When the Hf_{In}–F_{i} complex in InGaZnO4 (IGZO) in P2/m (ordered-cation cell, In site, coordination number 6 (O), d_avg = 2.19 Å, M = 1 μB (q = +1), M = 0 μB (q = 0), metastable at q = 0) is calculated with HSE (remark: such barriers missed their lab check, and real ones can be far lower), the electron capture barrier Eb (classical, CCD, initial charge state q = +1) is 0.00 eV, the nonradiative electron capture barrier in the Marcus approximation, charge state +1 before capture is 0.00 eV, the ΔEb for hole capture, q = 0 (classical, from potential energy curves along the configuration coordinate) is 0.00 eV and the Eb (Marcus), hole capture, q = 0 is 0.01 eV.